Calculated properties

According to DFT-r2SCAN, the Al_Hf–C_O complex in monoclinic ZrHfO4 in Pc (polar orthorhombic phase, Hf and Zr in alternate (001) planes, charge +3, on the O site with 2 Hf at 2.04 to 2.13 Å and 1 Zr at 2.17 Å) (remark: such values missed their lab check, which had only other elements) has an initial-state Zr 3d core-level binding-energy shift relative to the perfect crystal (single atom 3.5 Å from the defect center, lower value of the 2 inequivalent sites at that distance) of 0.45 eV, an initial-state Zr 3d core-level binding energy shift relative to the pristine crystal for an atom 3.5 Å from the defect center (higher value of 2 inequivalent site types at that distance) of 0.59 eV, an initial-state chemical shift of the hafnium 4f binding energy for one atom 3.6 Å from the centre of the defect, referenced to the perfect lattice of 0.37 eV, an initial-state Zr 3d core-level binding-energy shift relative to the perfect crystal, averaged over 2 atoms 3.7 Å from the defect center of 0.74 eV and an initial-state chemical shift of the zirconium 3d binding energy for one atom 6.0 Å from the centre of the defect, referenced to the perfect lattice of 0.62 eV. At the DFT-r2SCAN level, Pd_Zr in monoclinic ZrO2 in P2_1/c (charge -2) (remark: such values missed their lab check, which had only other elements) shows an initial-state Zr 3d core-level binding energy shift relative to the pristine crystal for an atom 4.1 Å from the defect center (higher value of 2 inequivalent site types at that distance) of -0.49 eV and an initial-state chemical shift of the zirconium 3d binding energy for one atom 4.6 Å from the centre of the defect, referenced to the perfect lattice of -0.47 eV.